orthorhombic CuRb2Br3Cl [Immm] by hybrid DFT (HSE06) → largest sphere-integrated Cu moment magnitude 0.62 μ_B
monoclinic VAlCa2O5 [Cm] by hybrid DFT (HSE06) → largest sphere-integrated V moment magnitude 1.47 μ_B
rhombohedral PtFe3Li2O8 [R-3m] by hybrid DFT (HSE06) → largest sphere-integrated Fe moment magnitude 3.93 μ_B, largest sphere-integrated O moment magnitude 0.16 μ_B
orthorhombic CuBaTe2O7 [Ama2] by hybrid DFT (HSE06) → largest sphere-integrated Cu moment magnitude 0.75 μ_B
triclinic C7H8BrCuNO [P-1] by hybrid DFT (HSE06) → largest sphere-integrated Cu moment magnitude 0.67 μ_B
Rb2MoF6 [P-3m1] by hybrid DFT (HSE06) → largest sphere-integrated Mo moment magnitude 1.11 μ_B
CoFeAlO4 [P4122] by hybrid DFT (HSE06) → largest sphere-integrated Fe moment magnitude 4.04 μ_B, largest sphere-integrated Co moment magnitude 2.50 μ_B, largest sphere-integrated O moment magnitude 0.15 μ_B
CeAsO3 [P21/m] by hybrid DFT (HSE06) → largest sphere-integrated Ce moment magnitude 0.96 μ_B
K2CuCoCl6 [P-1] by hybrid DFT (HSE06) → largest sphere-integrated Co moment magnitude 2.64 μ_B, largest sphere-integrated Cu moment magnitude 0.63 μ_B
orthorhombic Sb3PoO9 [Cmcm] by hybrid DFT (HSE06) → largest sphere-integrated Po moment magnitude 0.19 μ_B
triclinic MnPbGe2Cl8 [P-1] by hybrid DFT (HSE06) → largest sphere-integrated Mn moment magnitude 4.47 μ_B
monoclinic Ti2Cr2O7 [C2/m] by hybrid DFT (HSE06) → largest sphere-integrated Cr moment magnitude 2.47 μ_B